Calculations on an In atom (neighbours O at 2.10, 2.15, 2.19, 2.38 and 2.56 Å; H at 1.90 Å; nearest metal In at 3.02 Å; 1.9 Å from the defect) at interstitial H (charge -1; as H on metal; nearest metals In at 1.9 Å, In at 2.0 Å, Ga at 3.2 Å, Ga at 3.3 Å and In at 3.3 Å) in amorphous indium gallium zinc oxide with an atomic ratio of In:Ga:Zn = 2:1:1 with LAK on r2SCAN geometries (remark: such values missed their lab check, which had only other elements; a learned potential made the glass; usually not the lowest form at this charge) yield a quadrupole coupling C_Q of ¹¹⁵In of -242 MHz and a field-gradient asymmetry η of 0.49.